At the r²SCAN level, a (0001) film of Mg3YCu3 (about 9 Å thick (on the ordered crystal's own axes), with Cd for the outermost Mg) shows a work function φ of 3.88 eV.

According to HISS, the (100) surface of SrZnOTe (space group Cmc21) (10.6 Å film) has a calculated lowest direct bandgap of 3.363 eV.

According to HSE12, MgSc2Hf (space group R-3m) has an average DOS within approximately ±0.4 eV of the Fermi level of 0.738 states/eV per atom.

According to HSE, neutral antisite In on the Al sublattice (In_Al) (next to 4 As) in Al2In5As6Sb (space group Cm, No. 8) (28-atom cell, from the pure elements) (remark: doubtful: it includes the strain energy of another functional's geometry) has an E_f of 0.44 eV.